## Sr3Si4 (space group Immm)
DFT (r2SCAN) results
imaginary part of the dielectric constant due to interband transitions at 0.5 eV: 24
imaginary part of the dielectric constant due to interband transitions at 0.75 eV: 21
imaginary part of the dielectric constant due to interband transitions at 1 eV: 20
imaginary part of the dielectric constant due to interband transitions at 1.25 eV: 11
imaginary part of the dielectric constant due to interband transitions at 1.5 eV: 7.7
imaginary part of the dielectric constant due to interband transitions at 2 eV: 5.4

## Sr5Si6 (space group Cmmm)
DFT (r2SCAN) results
compression modulus: 50 GPa

## Zr3Fe2In3 (space group P-62m)
DFT (r2SCAN) results
In 5p orbital occupancy per atom: 2.3
occupied In 5p band centre relative to EF: -2.83 eV

## FeCo2SnN (space group P4/mmm)
DFT (r2SCAN) results
atomic volume: 11.5 Å³/atom

## C12H6N2O2S2 (space group P21/c)
r2SCAN+rVV10 results
magnitude of CQ(N): 3.40 MHz
highest NQR transition frequency for N: 2.87 MHz
S-site Vzz: 17.2 ×10²¹ V/m²
asymmetry parameter η of the S EFG tensor: 0.52
magnitude of CQ(S): 28.9 MHz
highest NQR transition frequency for S: 15.1 MHz

## HfSi2O6 (space group C2/c)
r2SCAN shifted to the HSE06 gap results
refractive index in the long-wavelength limit: 1.69
ε_inf: 2.84
index of refraction n for 589 nm light: 1.70
birefringence Δn at long wavelengths: 0.043
optical birefringence at 589 nm: 0.046
Abbe coefficient: 65

## ordered MgHf0.5Ti0.5N2 (space group P2/m)
GW (G0W0 from r2SCAN) results
calculated minimum direct band gap: 1.67 eV
spectral weight of the quasiparticle peak at the VBM: 0.76
quasiparticle weight at the conduction band minimum: 0.75
calculated band gap with SOC: 1.66 eV
calculated minimum direct band gap with spin-orbit coupling: 1.66 eV

## Mn2CrV3(PO4)6 (space group P1)
r2SCAN+U results
conduction-band density-of-states effective mass: 20 m_e
effective conduction band density of states (300 K): 2.2e+21 cm⁻³
separation between the lowest conduction band and the next one of the same spin: 0.02 eV
hole DOS effective mass: 14 m_e
hole effective density of states (Nv) at 300 K: 1.3e+21 cm⁻³
splitting between the top valence band and the next same-spin band: 0.22 eV